formula & system & method & remark & decades of uptake selectivity, TiN(100) over SiO$_{2}$, at 150 °C & decades of uptake selectivity, TiN(100) over SiO$_{2}$, at 250 °C \\
\hline
bare TiN(100) versus amorphous SiO2 with 4.1 OH per nm² & initial uptake of bis(cyclopentadienyl)dihydridomolybdenum after the inhibitor (dimethylamino)trimethylsilane (100 Pa; a full layer wherever it stays), precursor at 10 Pa & transition-state theory on optB88-vdW//r2SCAN+rVV10 (no better than guessing on published processes) & r2SCAN+rVV10 missed its lab check on sticking probabilities; first steps on ideal surfaces, not a film's selectivity; one patch of a glass that a learned potential made; the slab has a lower form; this approach missed its lab check on selectivity; uptake on SiO2 is rough; uptake on TiN(100) may be too high & 36.8 & 30.6 \\